First-principles data

Crystal, System, Method, Remark, Result
unsupported (011) nanosheet comprising 8 cationic layers of orthorhombic Pca21-HfO2, "c as the polar axis, uptake of 2 H2O per surface in a 37 Å² cell", r2SCAN+rVV10, not checked against measurements, ECoN in cation layer 1 (numbered from the positive face of the polarization) 6.3; ECoN in cation layer 2 (numbered from the positive face of the polarization) 6.9; ECoN in cation layer 3 (numbered from the positive face of the polarization) 6.4; ECoN in cation layer 4 (numbered from the positive face of the polarization) 6.5; ECoN in cation layer 5 (numbered from the positive face of the polarization) 6.4; ECoN in cation layer 6 (numbered from the positive face of the polarization) 6.7
a free-standing (001) film of 5 cation layers cut from polar orthorhombic (Pca21) Hf0.5Zr0.5O2, "polar axis c, Hf and Zr in alternate planes, bare, faces named by its polarization as cut", r2SCAN+rVV10, "not checked against measurements; the film left that phase as it relaxed, and what it became depends on the search", ECoN in cation layer 1 (numbered from the positive face of the polarization) 4.8; ECoN in cation layer 2 (numbered from the positive face of the polarization) 6.1; ECoN in cation layer 3 (numbered from the positive face of the polarization) 6.2; ECoN in cation layer 4 (numbered from the positive face of the polarization) 5.8; ECoN in cation layer 5 (numbered from the positive face of the polarization) 4.8
"substrate-free ZrO2 film 4 cation layers thick, cut parallel to the (001) plane of the tetragonal P42/nmc crystal", "2 O removed from each face of the 26 Å² slab cell with 2 F added for each one, indexed using cell edges of 3.6, 3.6 and 5.2 Å", r2SCAN+rVV10, "not checked against measurements; the film left that phase as it relaxed, and what it became depends on the search", "cation layer 1 effective coordination number (layers numbered from the surface, mean of top and bottom) 6.9; cation layer 2 effective coordination number (layers numbered from the surface, mean of top and bottom) 6.8"